Pd_Si defect 0.5 Å beneath the Si/Ti-terminated (131) surface of C54 TiSi$_2$, crystal axes a, b, c in order of increasing length by rev-vdW-DF2 -> z(Pd) − z(top atoms of clean surface) -0.05 Å, Δr(Pd) relative to the lattice site 0.51 Å, shortest Pd–Si distance 2.42 Å, shortest Pd–Ti distance 2.65 Å, partial charge on Pd from Bader analysis -0.71 e, maximum host-atom displacement 0.21 Å